DFT results

crystal  case  functional  remark  0 K bond dissociation energy [eV]
gas-phase dissociation CF2=CFCH=CH2 → CH2CCFCF2 + H  parent molecule: 1,1,2-trifluoro-1,3-butadiene  r²SCAN-D4//ωB97X-D3(BJ)  not checked against measurements  4.21
cleavage of the Ni(PF3)3–PF3 bond in gas-phase Ni(PF3)4  -  r²SCAN-D4//ωB97X-D3(BJ)  not checked against measurements  1.80
the gas-phase dissociation SiFClBr → SiClBr + F  -  PBE0-D3(BJ)//ωB97X-D3(BJ)  not checked against measurements  4.63
gas-phase dissociation iPrNH2 → (CH3)2CNH2 + H  parent molecule: isopropylamine  PBE0-D3(BJ)//ωB97X-D3(BJ)  not checked against measurements  3.61
gas-phase dissociation Mo(vinyl)F5 → Mo(vinyl)F4 + F  -  r²SCAN-D4//ωB97X-D3(BJ)  not checked against measurements  3.54
CF3CH2CHF + F channel of gas-phase CF3CH2CHF2 dissociation  parent molecule: 1,1,1,3,3-pentafluoropropane  B2GP-PLYP-D3(BJ)//ωB97X-D3(BJ)  not checked against measurements  4.99
gas-phase dissociation Nb(NtBu) → Nb + NtBu  -  ωB97M-V//ωB97X-D3(BJ)  not checked against measurements; unsure, as CCSD(T) disagrees  5.04
gas-phase dissociation SiCl(OEt) → Si(OEt) + Cl  -  r²SCAN-D4//ωB97X-D3(BJ)  not checked against measurements  4.62
the gas-phase dissociation GaMe2Br → GaMeBr + CH3  -  ωB97M-V//ωB97X-D3(BJ)  not checked against measurements  3.17
gas-phase dissociation SbH2Ph → SbHPh + H  -  CCSD(T)//ωB97X-D3(BJ)  not checked against measurements  2.71
the gas-phase dissociation InMe2(NEtMe) → InMe(NEtMe) + CH3  -  r²SCAN-D4//ωB97X-D3(BJ)  not checked against measurements  2.40
the gas-phase dissociation HfCp2(OH) → HfCp(OH) + Cp  -  B2GP-PLYP-D3(BJ)//ωB97X-D3(BJ)  not checked against measurements  4.55
InH(NiPr2) + H channel of gas-phase InH2(NiPr2) dissociation  -  ωB97M-V//ωB97X-D3(BJ)  not checked against measurements  3.07
gas-phase dissociation WCp → W + Cp  -  r²SCAN-D4//ωB97X-D3(BJ)  not checked against measurements; a ground state's spin is unsure; a structure keeps a stray imaginary mode  3.18
gas-phase dissociation (SiH2O)3 → H5O3Si3 (SMILES O1[SiH]O[SiH2]O[SiH2]1) + H  parent molecule: cyclotrisiloxane  B2GP-PLYP-D3(BJ)//ωB97X-D3(BJ)  not checked against measurements  3.94
gas-phase dissociation Ti(NMe2)(OH)2 → Ti(NMe2)(OH) + OH  -  CCSD(T)//ωB97X-D3(BJ)  not checked against measurements  5.47